Computed values

1. tetragonal SnPb3SeTe3 (No. 123), +1% biaxial strain in the (001) plane: GFN1-xTB (tight binding) lowest ω_opt(Γ) (< 0 if imaginary) -88.27 cm⁻¹
2. orthorhombic ordered Sn0.25Ge0.25Si0.5O2 (No. 65): DFT-PBEsol incompressibility 249 GPa